First-principles data

## C6H8I4Hg2N2 (P-1), at 4 GPa
HSE06+D3 results
calculated E_g (direct): 2.708 eV

## Ti4IrZn3 (Pmmm)
r2SCAN results
remark: doubtful: it relaxed to a cell whose proportions differ from the given one's by over 8%
volume per atom: 15.1 Å³ per atom